Computed values

- GaNa3B4O9 (space group P21/m): r²SCAN shifted to the HSE06 gap n(0) 1.57, electronic part of the relative permittivity (εel) 2.45, refractive index at 589 nm 1.58, zero-frequency electronic birefringence Δn(0) 0.044, birefringence Δn at 589 nm 0.046, Abbe value 73
- PtKCs2O2 (space group Pnnm): r²SCAN+rVV10 shifted to the HSE06 gap n(0) 2.13, electronic part of the relative permittivity (εel) 4.52, refractive index at 589 nm 2.01, zero-frequency electronic birefringence Δn(0) 0.156, birefringence Δn at 589 nm 0.074, absorption threshold for vertical transitions at α = 1 μm⁻¹ 1.46 eV
- MoNbKO6 (space group P3): r²SCAN shifted to the HSE06 gap n(0) 2.00, electronic part of the relative permittivity (εel) 4.00, refractive index at 589 nm 2.06, zero-frequency electronic birefringence Δn(0) 0.272, birefringence Δn at 589 nm 0.307, Abbe value 23
- CsK2AgO (space group P4/mmm): r²SCAN+rVV10 shifted to the HSE06 gap n(0) 2.15, electronic part of the relative permittivity (εel) 4.61, refractive index at 589 nm 2.36, zero-frequency electronic birefringence Δn(0) 0.038, birefringence Δn at 589 nm 0.102, absorption threshold for vertical transitions at α = 1 μm⁻¹ 1.39 eV